Calculated properties

Task: estimate the r2SCAN+rVV10 result for digallium pentatelluride (space group C2/m).
Answer: atomic volume 32.2 Å³ per atom